- near-interfacial V_O in an amorphous HfO<sub>2</sub>/In<sub>3</sub>GaZn<sub>2</sub>O<sub>8</sub> bilayer, both layers amorphous, 3.4 Å deep in a-HfO<sub>2</sub> from interface 2, bonded to 4 Hf, for E<sub>F</sub> at the valence band edge of a-In<sub>3</sub>GaZn<sub>2</sub>O<sub>8</sub> and O<sub>2</sub> molecules as the reservoir: HSE06 hybrid DFT (remark: one site in one model; a lower structure may be missing; not checked against measurements) formation energy (charge +2) -1.60 eV
- α-cristobalite SiO2(101) with 4.9 single silanols per nm², etch step (*O)3Si(CF3) + HF(g) → (*O)2SiF(CF3) + *OH (HF breaking the Si-O back bond), 1.63 nm² cell: r2SCAN+rVV10 highest occupied level of the slab (before the step, relative to vacuum) -8.40 eV, lowest unoccupied level of the slab (before the step, relative to vacuum) -1.66 eV, change in the cell's outward dipole (at the transition state, from the surface before the step) -0.06 e Å
- otherwise H-terminated Si(110), reaction Cl* + H* → HCl(g) (recombinative desorption) at two bonded surface atoms (Ge-Cl and Ge-H), cell cross-section 1.25 nm² parallel to the surface: HSE06-D3(BJ)//r2SCAN+rVV10 (remark: not checked against measurements) reaction energy (to the separated products) 2.19 eV, reaction energy (to the adsorbed products, before desorption) 1.87 eV, desorption energy of the gaseous product 0.32 eV
- diamond cubic Si [Fd-3m], O on Si's site, neutral, O relaxed off the site, like an interstitial beside a vacancy: r2SCAN meta-GGA displacement of O from the lattice site 1.08 Å
- surface dissociation step H<sub>2</sub>(ad) → 2 H(ad) on ruthenium(0001) with a pre-existing hydrogen coverage of 13.8 atoms per nm², 1.02 nm² of surface per periodic cell: RPBE//rev-vdW-DF2 (remark: not checked against measurements) reaction energy (each species adsorbed separately) -0.73 eV
- Cu [Fm-3m], solute In on the (100) surface, (9 -1 1) vicinal slab, no reconstruction, steps ∥ [011], terraces 11.4 Å across, 1 step-bound In adatom/7.6 Å of step: DFT (PBEsol) height above the unrelaxed step edge 0.23 Å, offset from the unrelaxed step edge towards the lower terrace 2.55 Å, shortest In-Cu distance 2.65 Å
- free-standing (110) slab of polar orthorhombic (Pca21) HfO<sub>2</sub> with 8 cation layers, P ∥ c, 5 H<sub>2</sub>O(ads) per face, 36 Å² cell: r2SCAN+rVV10 (remark: the same calculation in HSE06 missed its lab check; some molecules are loosely bound and turn easily; sensitive to the arrangement of H; the k-mesh can miss a band edge) ionisation energy (from the bulk band edge, face with the higher vacuum level) 5.92 eV, ionisation energy (from the bulk band edge, face with the lower vacuum level) 5.72 eV
- decomposition of the BH adsorbate to B and H adatoms on rhodium (211): r2SCAN+rVV10//rev-vdW-DF2 (remark: not checked against measurements; the slab's lower magnetic state isn't used) reaction energy (each species adsorbed separately) -0.34 eV
- product complex for the gas-phase silylation reaction HfF<sub>4</sub> + SiH<sub>2</sub>Cl<sub>2</sub> → Hf(SiHCl<sub>2</sub>)F<sub>3</sub> + HF, 2S+1 = 1: ωB97X-D3(BJ) Hf-F distance (bond that the reaction breaks) 2.31 Å, Hf-F Mayer bond order (bond that the reaction breaks) 0.28, H-Si distance (bond that the reaction breaks) 2.70 Å, H-Si Mayer bond order (bond that the reaction breaks) 0.00, Hf-Si distance (bond that the reaction forms) 2.76 Å, Hf-Si Mayer bond order (bond that the reaction forms) 0.78
- Si-doped InP (F-43m, 3.1×10²⁰ cm⁻³, 1.56% of In sites substituted), ordered neutral dopants, r2SCAN+rVV10 lattice parameters of the pristine host, spin-orbit coupling neglected: r2SCAN meta-GGA (remark: the same calculation in HSE06 missed its lab check) calculated change in the band gap (undoped host with as many electrons in jellium) -0.005 eV
- S-for-Al substitution at the Σ9 (221)[1-10] STGB of CsCl-type NiAl, substitutional at an Al site 2.5 Å from the GB plane, one solute per 0.74 nm²: r2SCAN meta-GGA (remark: not checked against measurements) segregation energy from a substitutional site in bulk NiAl (negative if bound) -0.93 eV
- Be-doped rutile TiO<sub>2</sub> with 1 Be replacing Ti and 1 O vacancy per 16 formula units, lowest-energy arrangement identified, unstressed, P1, a ≤ b in the ideal rutile setting, single-domain constant-strain response at 0 K: DFT (PBEsol) (remark: the same calculation in r2SCAN+rVV10 missed its lab check; the rutile cell is partly reconstructed; the rutile cell can't hold a distortion that may lower it; the cell is polar, so this may be a frozen ferroelectric's response; undoped rutile TiO2 comes out much too soft) permittivity between fields of ±1 MV/cm (along c) 203, polarization induced by 1 MV/cm (along c, in the stiffer sense) 13.39 μC/cm², energy density stored at 1 MV/cm (along c, in the stiffer sense) 5.82 J/cm³, polarization induced by 1 MV/cm (along c, in the softer sense) 22.34 μC/cm², energy density stored at 1 MV/cm (along c, in the softer sense) 8.76 J/cm³